Crystal & Case & Functional & Enthalpy of solution of Ag substituting for Nb [eV] & Heat of solution of silver on the niobium sublattice at the solubility limit [eV] & Change in supercell volume on replacing one niobium atom with silver [Å³] & Solute–vacancy binding energy of Ag substituting for Nb [eV] \\
\hline
δ′-niobium nitride & dilute limit of Ag doping & r2SCAN & 3.29 & 3.29 & 3.0 & 0.26 \\